DFT results

Task: estimate the MACE-MPA-0 (machine-learned potential) result for CaSm in R-3m.
Answer: volume 36.6 Å³ per atom

Q: What does PBEsol give for La₄O₃Te₃ in #10?
A: The energy of formation is -2.22 eV per atom.

Q: What does r2SCAN+rVV10 give for Ge₂BiAsTe₅ in #156 (remark: doubtful: it includes the strain energy of another functional's geometry)?
A: The energy of formation is -0.07 eV per atom.

Task: estimate the MACE-MPA-0 (machine-learned potential) result for AgCuIn2S4 in I-4.
Answer: energy of formation -0.46 eV per atom